DFT results

compound & symmetry & case & method & remark & result \\
\hline
Ti$_6$C$_5$ & No. 12 & - & HSEsol & - & theoretical E$_{gap}$ 0.00 eV \\
Ga$_4$NP$_2$As & No. 121 & under +3.6% shear between [110] and [001] & PET-OMAD-S+D3(BJ) (machine-learned potential) & - & strain energy E$_s$ 5.140 meV per atom; shear stress σ$_s$ 2.617 GPa \\
Ba$_2$PtAu & No. 38 & under 6 GPa & SevenNet-l3i5 (machine-learned potential) & - & volume 28.5 Å3/atom \\
Ag$_2$AlGaSSe$_3$ & No. 1 & - & PBEsol & - & softest optical mode frequency at q = 0 (negative if unstable) 23.45 cm^-1 \\
BaAl$_2$S$_2$Se$_2$ & No. 66 & - & HSE06+BSE & - & refractive index at 589 nm including excitonic effects 2.333 \\
SrMgAl$_2$ & No. 160 & - & optB88-vdW & - & average DOS within approximately ±0.2 eV of the Fermi level 0.568 states/eV per atom; mean Fermi speed 5.032 10⁵ m/s \\
Ag$_2$GeS$_3$ & No. 36 & - & r2SCAN & without LO-TO splitting & highest phonon wavenumber at q = 0 (without LO–TO splitting) 415 cm^-1 \\
VCoAs & P4/nmm & - & N12 & - & average DOS within approximately ±0.4 eV of the Fermi level 1.083 states/eV per atom; elastic constant C$_{11}$ 194.3 GPa; elastic constant C$_{12}$ 194.9 GPa; elastic constant C$_{13}$ 141.1 GPa; elastic constant C$_{33}$ 373.9 GPa; elastic constant C$_{44}$ -89.38 GPa \\
NaYIn$_2$Br$_6$ & No. 146 & under +1.8% shear between [0001] and [11$\bar{2}$0] & LDA & - & strain energy E$_s$ 0.195 meV per atom; shear stress σ$_s$ 0.113 GPa \\
CuSi2P3 & Imm2 & at 3 GPa & PBEsol & - & volume 17.2 Å3/atom \\
Ca$_4$Cu$_4$As$_2$BiSb & No. 44 & - & HSE06 & - & volume 22.3 Å3/atom \\
LaRu$_2$SiAs & No. 107 & under 6 GPa & PET-MAD-S 1.6 (machine-learned potential) & - & volume 17.2 Å3/atom \\
ZrPd$_3$Si$_2$ & No. 191 & - & HISS & - & softest optical mode frequency at q = 0 (negative if unstable) -71.35 cm^-1 \\
RbCuO & I4/mmm & - & r2SCAN & - & softest optical mode frequency at q = 0 (negative if unstable) 49.04 cm^-1; κ$_l$,avg (300 K) 1.933 W m⁻¹ K⁻¹; lattice thermal conductivity perpendicular to the c axis at 300 K 1.903 W m⁻¹ K⁻¹; κ$_L$ along the c axis at 300 K 1.993 W m⁻¹ K⁻¹; isotopically pure lattice thermal conductivity κ$_{pure}$ at 300 K, averaged over x, y and z 1.939 W m⁻¹ K⁻¹ \\
Pt$_2$CdGa & No. 123 & - & r2SCAN & - & D$_{calc}$ 14.99 g cm⁻³; average nearest-neighbor distance ⟨d$_{NN}$⟩ 2.699 Å; lattice parameter a 2.917 Å; cell parameter along the c axis 7.452 Å; average distance from the Cd site to its 12 nearest neighbors 2.935 Å \\
Hf$_2$S$_3$Te & No. 156 & - & HSE06 & doubtful: it includes the strain energy of another functional's geometry & formation energy from the elements -1.54 eV/atom \\